At the PBEsol on r2SCAN+rVV10 geometries level, a slab model of the tetragonal HfO<sub>2</sub> (101) surface (P42/nmc, free-standing, 5 cation layers) (Miller indices refer to a 3.6 × 3.6 × 5.2 Å cell, 1 O per 45 Å² cell on each surface replaced by 2 Cl each) (remark: not checked against measurements; the bare film is only metastable) shows a reaction energy relative to the bare film per O replaced by 2 Cl, consuming HCl and releasing H<sub>2</sub>O (negative if favorable) of -2.017 eV.

At the RPBE on rescaled rev-vdW-DF2 geometries level, S in place of one Si atom 2.6 Å below the Si/Ti-terminated Ti5Si3(0001) surface (remark: the same calculation in rev-vdW-DF2 missed its lab check on pure metals) shows an incorporation energy of S in place of Si (vs. gaseous H<sub>2</sub>S less H<sub>2</sub> for S, crystalline Si for the removed atom) of -0.10 eV.